DFT results

## TiN/Al$_{0.67}$Sc$_{0.33}$N/TiN stack in short circuit ((0001)-oriented wurtzite film, Ti-terminated (111) electrodes), 8 cation planes thick, ordered alloy with zigzag chains of the rarer cation, rock-salt TiN strained to fit the film, abrupt single-domain model, polarized from bottom to top, with one added H atom in the layer of cation plane 7 from the bottom, one per 55 Å², neutral cell
r²SCAN+rVV10 results
remark: not checked against measurements; the electrode is strained by up to 5.6%
shortest relaxed H–Sc distance from the added H: 2.21 angstrom
shortest relaxed H–N distance from the added H: 1.03 angstrom
shortest relaxed H–Al distance from the added H: 2.09 angstrom